With GGA-PBE, we obtain for a neutral vacancy on the hydrogen sublattice (site 3 of 3) in Ba2H6CoO6 (No. 14) (30-atom supercell, referenced to the pure elements) a formation energy of 0.76 eV.

With MACE-MPA-0 (machine-learned potential), we obtain for a neutral vacancy on the nitrogen sublattice (site 1 of 2) in InSc2N3 (No. 71) (biaxially strained by +2.4% in the (001) plane ({110} in cubic notation), cell of 30 atoms, elemental reference states) a formation energy of 2.34 eV.

Calculations on a neutral O vacancy in In2MoO6 (P-31m) (27-atom cell, from the pure elements) with GGA-PBEsol yield a formation energy of 3.01 eV.

Calculations on a neutral vacancy on the sulfur sublattice (site 2 of 2) in ordered SnS1.5Se0.5 (No. 46) (24-atom supercell, referenced to the pure elements) with PET-OMat-S (machine-learned potential) yield a formation energy of 1.34 eV.